DFT results

La2Sn3Bi5 in Cmmm
functional: r2SCAN meta-GGA
energy of formation: -0.42 eV/atom

orthorhombic GeSe (germanium(II) selenide) in Pnma, no spin
functional: r2SCAN+D4
energy of formation: -0.19 eV/atom

tetragonal AlBeMgAgTe4 in I-4
functional: r2SCAN+rVV10
energy of formation: -0.56 eV/atom

tetragonal PdV3 in P4/nmm
functional: r2SCAN meta-GGA
energy of formation: -0.16 eV/atom

Nb4Pt5Sn5 in I-4
functional: r2SCAN meta-GGA
energy of formation: -0.61 eV/atom

cubic GaIr3 in Pm-3m
functional: r2SCAN meta-GGA
energy of formation: -0.05 eV/atom

hexagonal Mg35NdB72 in P6/mmm
functional: r2SCAN meta-GGA
energy of formation: -0.18 eV/atom

B2 AuMg
functional: r2SCAN meta-GGA
energy of formation: -0.61 eV/atom